First-principles data

H interstitial in amorphous In-Nb-O (In:Nb = 5:1) by DD-PBE0 (remark: a learned potential made the glass; leaves out levels buried in the valence band) → site-to-site standard deviation of the filled Kohn-Sham H level, q = -1 0.12 eV